Simulation summary

formula, space group, system, method, result
D022 TaPt3, I4/mmm, -, PET-MAD-S 1.6 (machine-learned potential), formation energy -0.8 eV per atom
hcp Ar, -, at a pressure of 8 GPa, PET-OMat-S+D3(BJ) (machine-learned potential), cell volume per atom 28 Å3/atom
ordered Cs₀.₂K₀.₈H, "C2/m, no. 12", -, r²SCAN, cell parameter a 13.63 Å; cell length b 4.090 Å; c lattice constant 10.13 Å; crystallographic density D_x 1.987 g/cc; mean distance to the closest neighbouring atom 2.797 Å; conventional unit-cell parameter β 119.4 deg
Ca1 Cd2 Cs2 Te4, "C2/m, no. 12", -, LDA, calculated min. direct gap 1.313 eV
Ga2 Ge2 Lu1, "I4/mmm, no. 139", -, GGA-PBEsol, out-of-plane (c-axis) ρλ product 20.66 10⁻¹⁶ Ω m²
B2 Mo1 Nb1, "Amm2, no. 38", -, r²SCAN, electronic density of states near the Fermi level (within about 0.2 eV) 0.375 states/eV per atom; ⟨v_F⟩ 5.693 10⁵ m/s; free-carrier plasma energy averaged over all directions 5.947 eV; direction-averaged resistivity scaling figure of merit (ρ_0λ) 9.119 10⁻¹⁶ Ω m²
Cu1 In2 Sn1 Sr1, "I4mm, no. 107", -, GGA-PBEsol, in-plane ρ_0 × λ (⊥ c) 16.64 10⁻¹⁶ Ω m²; out-of-plane (c-axis) ρλ product 43.43 10⁻¹⁶ Ω m²; Voigt-Reuss-Hill Poisson ratio ν_VRH 0.282; isotropic aggregate V_P 3.659 km/s; transverse elastic wave velocity in the polycrystal 2.015 km/s; elastic-constant Debye temperature T_D 230.6 K
Na3Ba2CaP2Bi, Amm2, -, GGA-PBEsol, hole eff. mass (directional harmonic avg.) 0.296 m₀; arithmetic mean of the Voigt and Reuss shear moduli 23.97 GPa; VRH-averaged elastic modulus E 58.36 GPa; Voigt-Reuss-Hill Poisson ratio ν_VRH 0.217; isotropic aggregate V_P 3.927 km/s